Simulation summary

At the r2SCAN on an unrelaxed geometry taken from a crystal level, gaseous Co(C12H13)2 (C12H13 has SMILES Cc1cc2c(C)ccc(C)[c-]2c1) (from the crystal with space group P-1, 1 formula unit per primitive cell) shows an energy of the S = 3/2 state relative to the S = 1/2 state of 106 kJ/mol and an energy of the S = 5/2 state relative to the S = 1/2 state of 429 kJ/mol.

According to r2SCAN on an unrelaxed geometry taken from a crystal, gaseous V(thd)2O (from the crystal with space group P21, 2 formula units per primitive cell, an ordered model of a disordered crystal) has an energy of the S = 3/2 state relative to the S = 1/2 state of 285 kJ/mol.

At the r2SCAN on an unrelaxed geometry taken from a crystal level, gaseous Ru(C5H7O3)3 (C5H7O3 has SMILES COC(=O)C=C(C)[O-]) (from the crystal with space group P-1, 2 formula units per primitive cell, hypothetical packing copied from the Al analogue) shows an energy of the S = 3/2 state relative to the S = 1/2 state of 207 kJ/mol.

According to r2SCAN on an unrelaxed geometry taken from a crystal, gaseous Cu(C10H19N2)2 (C10H19N2 has SMILES C[N-]C(C)=CC(C)=NCC(C)C) (from the crystal with space group C2/c, 2 formula units per primitive cell) has an energy of the S = 3/2 state relative to the S = 1/2 state of 247 kJ/mol.

According to r2SCAN on an unrelaxed geometry taken from a crystal, gaseous Cu(C8H15N2)2 (C8H15N2 has SMILES CC[N-]C(C)=CC(C)=NC) (from the crystal with space group P-1, 4 formula units per primitive cell) has an energy of the S = 3/2 state relative to the S = 1/2 state of 248 kJ/mol.